When W_Ga-F complex near the a-Al2O3/a-InGaZnO4 interface (distance from interface 1 into the amorphous InGaZnO4: 0.5 Å) is calculated with HISS (remark: one site in one model; shallow levels aren't counted; includes a wider rearrangement of the stack), the stable charge state at the VBM of amorphous InGaZnO4 is 2 e and the stable defect charge for the Fermi level at the bottom of the conduction band of amorphous InGaZnO4 is 1 e.